Computed values

In the lab, ZrO2 (baddeleyite, P21/c) shows a size of the birefringence of 0.07 (greatest minus least index). In the lab, ZrO2 (phase not stated) shows a refractive index of 2.2 (at 633 nm). an independent-particle absorption spectrum (r2SCAN, shifted to G0W0's gap) predicts that rutile-type zirconia has a calculated energy of the absorption threshold above the fundamental gap of 0.71 eV, a birefringence Δn at 230 nm of 0.141 and an optical constant n at 230 nm of 2.42.
an independent-particle absorption spectrum (r2SCAN, shifted to HSE06's gap) gives hexagonal InGaO3 (P63/mmc) (gap: HSE06, wavelength: 589, thickness: 500) a calculated energy of the absorption threshold above the fundamental gap of 0.26 eV, an optical constant n at 589 nm of 1.98 and a birefringence Δn at 589 nm of 0.013.